Simulation summary

1. pristine Al(110) after an uptake of 17.8 O atoms nm⁻², recoil ejection of O from the surface, 10.77 eV O recoil perpendicular to and away from the surface, outermost site, 2 O–Al surface bonds, cell area 0.90 nm², 0 K, one run: r²SCAN molecular dynamics magnetic moment within the O's atomic spheres (at 4.84 fs) 0.00 μB, magnetic moment within the O's atomic spheres (at 10.46 fs) 0.00 μB, magnetic moment within the O's atomic spheres (at 16.51 fs) 0.00 μB, magnetic moment within the O's atomic spheres (at 26.49 fs) 1.12 μB, magnetic moment within the O's atomic spheres (at 39.3 fs) 1.15 μB, magnetic moment within the O's atomic spheres (at 55.28 fs) 1.25 μB